[r2SCAN] monoclinic Ag2TeO4 (C2/c, monoclinic): electron effective mass = 0.35 mₑ
[r²SCAN + SOC] triclinic C6H6FeN3O2S (P-1, triclinic): VB spin splitting = 0.00 meV, valence-band spin-splitting coefficient α = 0.00 eV Å, energy separation of the spin-split conduction bands = 0.00 meV, linear spin-splitting coefficient of the conduction band = 0.00 eV Å